First-principles data

According to GFN1-xTB (tight binding), B4GaN3P2 (#44) has a softest optical mode frequency at q = 0 (negative if unstable) of 129.4 cm⁻¹.
At the DFT-PBEsol level, BaC2Fe2 (#139) ((001) plane strained biaxially by -1.5%) shows a softest optical mode frequency at q = 0 (negative if unstable) of 93.00 cm⁻¹.
At the CHGNet 0.3.0 (machine-learned potential) level, AlCo4GeIn2 (#47) ((001) plane strained biaxially by +3%) shows a softest optical mode frequency at q = 0 (negative if unstable) of -112.3 cm⁻¹.
At the DFT-PBEsol level, C2GeSnV2 (#156) shows a softest optical mode frequency at q = 0 (negative if unstable) of 17.05 cm⁻¹.